trigonal BeSiN2 (beryllium silicon nitride) [P3m1] by r²SCAN → formation energy per atom -1.1 eV atom⁻¹
monoclinic Hf5Te12 (hafnium telluride) [C2/m], NSP calculation by rev-vdW-DF2 → calculated bandgap energy 0.0 eV